| compound | space group | method | remark | B_0 [GPa] |
|---|---|---|---|---|
| La2Pt2SbP | P3m1 | DFT-PBEsol | - | 106 |
| ScAg5 | P4/mmm | DFT-HSE06 | - | 86 |
| InAl2P3 | Pmn21 | DFT-r2SCAN | - | 83 |
| Mg2PtCu | Fm-3m | DFT-PBEsol | - | 103 |
| Hg5S2SeTe2 | I-4m2 | DFT-PBEsol | - | 50 |
| InGa3Se4I4 | P1 | PET-OMat-S+D3(BJ) (machine-learned potential) | - | 15 |
| MgCu4Tl | F-43m | DFT-HSE06 | - | 87 |
| Ta2VMo | Fm-3m | BLYP | - | 200 |
| ScSbSe3 | P21/m | DFT-PBEsol | - | 27 |
| SrHfV2O8 | P-3m1 | PET-MAD-S 1.6 (machine-learned potential) | - | 74 |
| Li6SbO5I | F-43m | SevenNet-l3i5 (machine-learned potential) | - | 51 |
| MgLa2Y | P4mm | SOGGA | - | 33 |
| LaPdSn | P63/mmc | PET-MAD-S 1.6 (machine-learned potential) | doubtful: it relaxed to a cell whose proportions differ from the given one's by over 8% | 67 |
| Zr2AgAl | P4/mmm | DFT-PBEsol | - | 114 |
| Sr2LaFe2RuO9 | P-3m1 | DFT-PBEsol | - | 182 |
| Li2CdSnTe3Se | Cm | MACE-MPA-0 (machine-learned potential) | - | 25 |
| ZrAu5P | P4/mmm | PET-MAD-S 1.6 (machine-learned potential) | - | 116 |
| TaNbMo3 | R3m | MACE-MPA-0 (machine-learned potential) | - | 284 |
| V5Si | Cmmm | DFT-PBEsol | - | 204 |
| LuNbO4 | F-43m | PBEsol+D3(BJ)-ATM | - | 72 |
| MgCdZn2O4 | Pmm2 | r2SCAN+rVV10 | - | 134 |
| Sr2MgBi2 | Cmc21 | DFT-PBEsol | - | 29 |
| Ga4Te3Se | P3m1 | DFT (LDA) | - | 30 |
| SrCu2GeP | I4mm | DFT-PBEsol | - | 90 |